Simulation summary

r²SCAN+U predicts that vanadium trifluoride (VF$_3$) [C2/c, #15] has an effective density of states in the valence band at 300 K of 4e+20 cm^-3 and an energy separation to the next valence band of the same spin of 0.16 eV. r²SCAN+rVV10 gives Cs$_2$NaGdAt$_6$ [Fm$\bar{3}$m, #225] an effective density of states in the valence band at 300 K of 2.1e+20 cm^-3, an energy separation to the next valence band of the same spin of 0.00 eV and an absolute VBM↑–VBM↓ separation of 0.01 eV. r²SCAN+rVV10 predicts that Co(IO3)2·4H2O [P21/c] has an effective density of states in the valence band at 300 K of 2e+21 cm^-3, an energy separation to the next valence band of the same spin of 0.00 eV and an absolute VBM↑–VBM↓ separation of 0.72 eV. r²SCAN+U predicts that Li$_4$MnV$_3$(PO$_4$)$_4$ [Pm, #6] has an effective density of states in the valence band at 300 K of 1.2e+21 cm^-3, an energy separation to the next valence band of the same spin of 0.00 eV and an absolute VBM↑–VBM↓ separation of 0.01 eV. r2SCAN meta-GGA gives Rb$_2$Li$_2$PuO$_6$ [R$\bar{3}$m, #166] an effective density of states in the valence band at 300 K of 6.1e+20 cm^-3, an energy separation to the next valence band of the same spin of 0.06 eV and an absolute VBM↑–VBM↓ separation of 0.05 eV. r2SCAN meta-GGA predicts that BaCu(SeO$_3$)$_2$ [P2$_1$/c, #14] has an effective density of states in the valence band at 300 K of 3.8e+20 cm^-3, an energy separation to the next valence band of the same spin of 0.00 eV and an absolute VBM↑–VBM↓ separation of 0.13 eV. r²SCAN+U gives CeNiF6 [Fm-3m] an effective density of states in the valence band at 300 K of 1.9e+21 cm^-3, an energy separation to the next valence band of the same spin of 0.00 eV and an absolute VBM↑–VBM↓ separation of 0.17 eV. r²SCAN+rVV10 gives Li$_2$SrNpBr$_8$ [P$\bar{1}$, #2] an effective density of states in the valence band at 300 K of 3.5e+20 cm^-3, an energy separation to the next valence band of the same spin of 0.04 eV and an absolute VBM↑–VBM↓ separation of 0.28 eV.